DFT results

* NbTa5As2P4 [Cm]: WC (remark: doubtful: it includes the strain energy of another functional's geometry) mixing enthalpy with respect to Cm Nb3AsP2 and Cm Ta3AsP2 2.371 meV atom⁻¹
* TaNb2AsP2 [Cm]: WC (remark: doubtful: it includes the strain energy of another functional's geometry) mixing enthalpy with respect to Cm Nb3AsP2 and Cm Ta3AsP2 0.573 meV atom⁻¹